{"formula": "amorphous InGaZnO4 of low density (5.24 g/cm³)", "case": "O atom (bonded to 2 In and 1 Ga at 1.87 to 2.15 Å), defect-free, quenched sample 8", "xc": "LAK on r2SCAN geometries", "remark": "such values missed their lab check; a learned potential made the glass", "quadrupole coupling C_Q of ¹⁷O [MHz]": 5.25}